According to r2SCAN, trigonal Cs$_{2}$NbF$_{6}$ (P$\bar{3}$m1, #164) (remark: the magnetic order is undecided) has a maximum on-site magnetic moment of 0.49 μB, a saturation magnetization of 0.00 T and a min(E$_{non}$-FM) − E$_{FM}$ of -1 meV per magnetic atom.
At the r2SCAN level, orthorhombic ordered TiGe$_{1.5}$Si$_{0.5}$ (Pmma, #51) shows a magnetization M of 0.00 μ_B/atom.
According to r2SCAN, Ruddlesden-Popper Ba$_{3}$Zr$_{2}$S$_{7}$ (I4/mmm, #139) has a bulk modulus of 65 GPa.
At the HSE06 level, SnTaO3 (C2) (remark: without spin-orbit coupling) shows a calculated bandgap energy of 0.06 eV.
At the r2SCAN+rVV10 level, tetragonal SrGa$_{3}$Ge (I4mm, #107) shows a bulk modulus of 60 GPa.
At the r2SCAN level, monoclinic Sr$_{2}$BiTaO$_{6}$ (1 1 1) (C2/m, #12) shows a surface energy γ of 0.60 J/m2.
At the r2SCAN level, Er3RuC4 (Immm) (remark: 4f moments left out) shows a magnetization M of 0.00 μ_B/atom.
At the r2SCAN+rVV10 level, thiospinel CuIr$_{2}$S$_{4}$ (1 1 1) shows a work function Φ of 4.95 eV.
According to Boltzmann equation in r2SCAN, orthorhombic Rb$_{2}$SiAs$_{2}$ (Ibam, #72) has a coherence fraction κ$_{C}$/(κ$_{P}$ + κ$_{C}$) at 300 K from r2SCAN BTE calculations of 8.01 %, a κ$_{L}$ anisotropy (max/min) at 300 K from the r²SCAN phonon BTE of 3.70, a worst-direction phonon thermal conductivity k$_{ph}$ at 300 K (Boltzmann transport, r2SCAN) of 0.67 W/(m·K), a mean relative phonon linewidth at 300 K (BTE, r2SCAN) of 2.75 % and an orientationally averaged κ$_{lat}$ at 300 K from r2SCAN of 1.32 W/(m·K).
At the r2SCAN, quasi-harmonic to first order level, CrCoSi (Pnma) shows an average linear CTE at 300 K (r2SCAN) of 8.85 10⁻⁶/K, a r2SCAN average linear TEC in the range 300–1000 K of 9.9 10⁻⁶/K, a mode-averaged Grüneisen parameter at 300 K calculated with the r²SCAN functional of 1.47 and an isochoric temperature derivative of pressure at 300 K from r2SCAN of 4.31 MPa/K.
At the r2SCAN, harmonic level, orthorhombic Ga$_{2}$AlN$_{3}$ (Cmc2$_{1}$, #36) shows a lowest Γ-point optical phonon frequency (r2SCAN, negative if imaginary) of 159 1/cm, a frequency of the top phonon branch at Γ at the r2SCAN level, ignoring LO-TO splitting of 718 1/cm, a min. cell-doubling phonon freq. (r2SCAN, imaginary as negative) of 121 1/cm, a r²SCAN minimum phonon frequency (negative if imaginary, otherwise set to 0) of 0 1/cm, an upper limit of the r2SCAN phonon spectrum of 821 1/cm and a r2SCAN phonon frequency averaged over all modes of 458 1/cm.
At the Boltzmann equation in the hybrid HSE06 level, FeV(PO4)2F2 (P-1) shows a coherence (tunnelling) conductivity normalised to total κ$_{L}$ at 300 K (HSE06 + BTE) of 11.65 % and an avg. phonon linewidth/frequency (300 K, BTE, HSE06) of 2.89 %.
At the r2SCAN level, orthorhombic ordered Rb$_{0.5}$Na$_{0.5}$TaO$_{3}$ (Amm2, #38) shows a high-frequency dielectric constant ε$_{∞}$ (r2SCAN) of 4.85.
According to r2SCAN, tetragonal Hf$_{3}$P (1 1 1) (P4$_{2}$/n, #86) has a surface energy γ of 2.03 J/m2.
At the r2SCAN+rVV10 level, the (010) surface of ZnTiNb2O8 (P2) shows a surface energy γ of 1.35 J/m2.
According to LDA, tetragonal titanium(III) oxyfluoride (TiOF) (P4/mmm, #123) has a mean atomic volume of 10.2 Å^3/atom.